{"compound": "BaAuZn2Si", "space_group": "I4mm", "method": "r2SCAN", "calculated band gap [eV]": 0.00}
{"compound": "rhombohedral SnGeSeTe", "space_group": "R3m", "method": "PBEsol", "volume [Å³ per atom]": 26.4}
{"compound": "orthorhombic HfSn2", "space_group": "Cmcm", "method": "r2SCAN", "volume [Å³ per atom]": 22.7}
{"compound": "trigonal Hf4TiS5Se5", "space_group": "P3m1", "method": "SevenNet-0+D3(BJ) (machine-learned potential)", "shear modulus (Hill average) [GPa]": 23.99, "Young's modulus (Hill average) [GPa]": 60.55, "elastic constant C11 [GPa]": 113.9, "elastic constant C12 [GPa]": 33.56, "elastic constant C13 [GPa]": 16.85, "elastic constant C33 [GPa]": 52.20}